Simulation summary

[rev-vdW-DF2] a-SiO2 (4.1 OH/nm²), band of the symmetric Si-O stretch of O bonded to two Si (mixed with the Si-C stretch of CH2 bonded to C and Si; the lower in wavenumber of 2 such; one mode per cell) at the reacting site after the step O-H* + O-Si(nPr)Cl2* → (O)2Si(nPr)Cl* + HCl (earlier: Si(nPr)Cl3 binds at O-H and loses Cl as HCl), 1.5 nm² surface cell (remark: not checked against measurements; one small patch, and a learned potential made the glass; the product may have lower forms; less sure, as it couples to atoms that were held): integrated IR absorption intensity per cell, polarised along the surface normal = 0.3 km/mol
[PBEsol] a-InGaZnO4 (6.9 OH/nm²), band of the Ga-O stretch of O bonded to Ga and Si (one mode per cell) at the reacting site after the step O-SiH2(NHtBu)* + H2O → O-SiH2(OH)* + tBuNH2 (earlier: SiH2(NHtBu)2 binds at O-H and loses NHtBu as tBuNH2), 1.2 nm² surface cell (remark: not checked against measurements; one small patch, and a learned potential made the glass; the product may have lower forms): integrated IR absorption intensity per cell, polarised along the surface normal = 5.5 km/mol
[rev-vdW-DF2] Si(110) with adsorbed H covering the rest of the surface, band of the Ge-Si stretch of SiH3 bonded to Ge (one mode per cell) at the reacting site after the step SiH4(g) → SiH3* + H* (at two bonded surface atoms (bare Ge and bare Ge)), 1.3 nm² surface cell (remark: not checked against measurements; the product may have lower forms): integrated IR absorption intensity per cell, polarised along the surface normal = 0.0 km/mol
[rev-vdW-DF2] β-Si3N4(0001) surface terminated with 6.0 NH2 and 6.0 NH per nm², band of the twist of NH2 bonded to Hf and Si (mixed with the rock of NH2 bonded to Si; the higher in wavenumber of 2 such; one mode per cell) at the reacting site after the step N-H* + N-Hf(NH2)3* → (N)2Hf(NH2)2* + NH3 (earlier: HfCl4 binds at N-H and loses Cl as HCl, then NH3 replaces the grafted group's Cl with NH2, releasing HCl (three times)), 1.5 nm² surface cell (remark: not checked against measurements; the product may have lower forms): integrated IR absorption intensity per cell, polarised along the surface normal = 4.6 km/mol